First-principles data

PBEsol+DMFT run on MnFe6Ge (P-6m2), +2.4% uniaxial strain along [11-20] finished: max. long-lived d moment (PM state) = 3.100 μB, largest instantaneous d-shell moment m_inst = 3.378 μB
PBEsol+DMFT run on orthorhombic Rh-Ni-Al compound Rh₃NiAl₆ (Amm2) finished: max. long-lived d moment (PM state) = 0.068 μB, largest instantaneous d-shell moment m_inst = 1.120 μB, mass enhancement m*/m = 1.098
PBEsol+DMFT run on hexagonal Ta-W-Mo-Co compound TaWMo₂Co₁₂ (P6̄m2) finished: max. long-lived d moment (PM state) = 0.251 μB, largest instantaneous d-shell moment m_inst = 1.772 μB, mass enhancement m*/m = 1.540
PBEsol+DMFT run on tetragonal Ni-Au-In compound NiAuIn₄ (P4/mmm) finished: max. long-lived d moment (PM state) = 0.036 μB, largest instantaneous d-shell moment m_inst = 0.950 μB, mass enhancement m*/m = 1.076
PBEsol+DMFT run on tetragonal hafnium niobium nitride (Hf₄NbN₄) (I4/m) finished: max. long-lived d moment (PM state) = 0.132 μB, largest instantaneous d-shell moment m_inst = 1.665 μB, mass enhancement m*/m = 1.051
PBEsol+DMFT run on Co6LiZnGa4 (I4/mmm), -0.5% biaxial strain in the (100) plane finished: max. long-lived d moment (PM state) = 0.209 μB, largest instantaneous d-shell moment m_inst = 1.376 μB, mass enhancement m*/m = 1.530
PBEsol+DMFT run on TiRhCoGe (R3m) finished: max. long-lived d moment (PM state) = 0.978 μB, largest instantaneous d-shell moment m_inst = 1.560 μB
PBEsol+DMFT run on hexagonal Y-Rh-Zn-In compound Y₃Rh₂ZnIn₃ (P6̄2m) finished: max. long-lived d moment (PM state) = 0.000 μB, largest instantaneous d-shell moment m_inst = 1.172 μB, mass enhancement m*/m = 1.026
PBEsol+DMFT run on LuMnRh2 (Pmmm), on the lattice of TiMnRh2 finished: max. long-lived d moment (PM state) = 3.666 μB, largest instantaneous d-shell moment m_inst = 3.808 μB
PBEsol+DMFT run on orthorhombic yttrium manganese iron silicide (YMnFeSi₂) (F222), pressurized to 12 GPa finished: max. long-lived d moment (PM state) = 1.652 μB, largest instantaneous d-shell moment m_inst = 2.401 μB
PBEsol+DMFT run on cubic Hf-Rh-Co-Ga compound HfRhCoGa (F4̄3m), [110]–[001] shear strain: +3.6% finished: max. long-lived d moment (PM state) = 0.571 μB, largest instantaneous d-shell moment m_inst = 1.483 μB, mass enhancement m*/m = 1.765
PBEsol+DMFT run on orthorhombic Ta-Nb-Ni compound TaNbNi (Fmmm) finished: max. long-lived d moment (PM state) = 0.131 μB, largest instantaneous d-shell moment m_inst = 1.748 μB, mass enhancement m*/m = 1.105